Simulation summary

- RbAgO2 (Cmcm), (100) surface, 11.6 Å film: PBEsol surface energy per unit area 0.20 J m-2
- calcium hexafluoroplumbate(IV) (Fm-3m, #225), vanadium-on-lead substitution, 1/4 substitution: LC-ωPBE (remark: doubtful: the run may have ended in a false, metastable or unconverged electronic or spin state) calculated largest energy gap near the Fermi level 6.367 eV, calculated E_gap (HOMO-LUMO) 0.000 eV
- FePtTi₂ (P4/mmm, #123), (110) facet, 4.0 Å thin film: mBEEF workfunction 4.40 eV
- ClH₂LuO₂ (Pnma, #62), N(O) defect (site 2 of 2), doped with 12.5% nitrogen: r2SCAN total spin moment ms of the cell 1 μB
- SrSnS2 (P21/m), (100) surface, 8.4 Å film: PET-OMat-S (machine-learned potential) surface energy per unit area 0.37 J m-2
- Fr₂Se, (110)-oriented film, about 15 Å thick, with cesium in place of the outermost francium: TM electron affinity (EA) 1.82 eV
- cubic yttrium(III) oxide, Ba(Y) defect (site 1 of 2), 1/16 substitution: PBEsol substitutional energy 5.27 eV
- Sc3In3Ga2N8 (C2/m), C substituting for N (site 5 of 5), 1 in 24: r2SCAN+D3(BJ)-ATM substitutional energy 3.55 eV